HISS gives InGa3P3As (11-20) [R3m, no. 160] (9.9 Å film) an IP of 5.79 eV.

MACE-MPA-0 (machine-learned potential) predicts that the (110) surface of PdNiCu [I4mm] (5.6 Å film) has a surface energy σ of 1.55 J/m2.

SevenNet-l3i5 (machine-learned potential) gives Na5HCl4 (100) [I4/mmm, no. 139] (3.9 Å film) a surface energy σ of 0.26 J/m2.

rev-vdW-DF2 predicts that a 2D sheet of SnPS3 [R-3, no. 148] (2 layers) has an IP of 5.90 eV.

LDA gives the (001) surface of CsAlSe2 [C2/c] (22.2 Å film) (remark: doubtful: it includes the strain energy of another functional's geometry) a surface energy σ of 0.49 J/m2.

r²SCAN predicts that Ba2Zn6In [P-3m1, no. 164] has a crystal density of 6.264 g cm⁻³, a mean nearest-neighbour (NN) spacing of 2.816 angstrom, an a-axis lattice constant of 6.181 angstrom, a c lattice constant of 6.264 angstrom and an average distance d_avg from Ba to the 18 nearest atoms of 3.586 angstrom.

r²SCAN predicts that Ag incorporated on the Pd sublattice (Ag_{Pd}) (site 1 of 4) in Pd9Al2Bi [P4/mmm, no. 123] (1 in 36) has a ΔE_sub of 0.66 eV.

r²SCAN gives Ru2NiAl2 (110) [I4mm, no. 107] (4.2 Å film) a density of states within about 0.2 eV of the Fermi energy of 0.790 states/eV per atom.